Task: estimate the DFT-LDA result for SnSiGe2 (space group P-4m2, #115).
Answer: DOS near E_F (about ±0.4 eV) 0.069 states/eV per atom

Q: What does PBEsol+D3 give for InGaSb2 (space group P3m1)?
A: The atomic volume is 31.5 Å³ per atom.

Q: What does r2SCAN meta-GGA give for MoW3Te7Se (space group Pm, #6)?
A: The DOS near E_F (about ±0.4 eV) is 0.253 states/eV per atom.

Task: estimate the GGA-PBEsol result for a (101)-oriented surface of Ta2Be (space group I4/mcm, #140) (7.5 Å film).
Answer: electron work function 4.13 eV